Simulation summary

DFT (PBE) gives zinc-blende ZnSe (F-43m, no. 216) ((001) in-plane biaxial strain of +0.5%) an energy relative to the unstrained cell of 0.177 meV/atom.
DFT (PBEsol) gives CdZnO2 (P3m1, no. 156) (ε_[0001] = +1.5%, uniaxial) an energy relative to the unstrained cell of 1.100 meV/atom and a uniaxial stress, positive in tension of 1.786 GPa.
MACE-MPA-0 (machine-learned potential) gives SnGe3Si8 (P3m1, no. 156) ((0001) in-plane biaxial strain of +2.4%) an energy relative to the unstrained cell of 12.52 meV/atom and a mean in-plane stress, positive in tension of 3.596 GPa.
SCAN gives wurtzite magnesium telluride (P6_3mc, no. 186) ((11-20) in-plane biaxial strain of +2%) an energy relative to the unstrained cell of 4.951 meV/atom and a mean in-plane stress, positive in tension of 1.206 GPa.
DFT (PBE) predicts that Si2GeSn (Pmm2, no. 25) ((001) in-plane biaxial strain of +1%) has an energy relative to the unstrained cell of 1.779 meV/atom and a mean in-plane stress, positive in tension of 1.130 GPa.
PET-OMat-S (machine-learned potential) predicts that Sr2VNbO6 (P4/mmm, no. 123) ((001) plane strained biaxially by -2.25%, remaining dimensions unchanged) has an energy relative to the unstrained cell of 16.07 meV/atom and a mean in-plane stress, positive in tension of -9.211 GPa.
DFT (r2SCAN) gives 2H-gallium antimonide (ε_[11-20] = -0.5%, uniaxial) (remark: doubtful: the cell may not be fully relaxed) an energy relative to the unstrained cell of 0.266 meV/atom and a uniaxial stress, positive in tension of -0.339 GPa.
SevenNet-0 (machine-learned potential) gives Cu2NiPbS4 (I-4, no. 82) (ε_[001] = +0.8%, uniaxial) an energy relative to the unstrained cell of 0.066 meV/atom and a uniaxial stress, positive in tension of 0.133 GPa.